First-principles data

## wurtzite GaN with Zn on 25% of the cation sites and W on 8.33% of the cation sites, stress-free, one quasi-random Ga32Zn12W4N48 cell
HSE06 results
remark: not checked against measurements
unit-cell edge length a: 3.236 Å
lattice constant c: 5.234 Å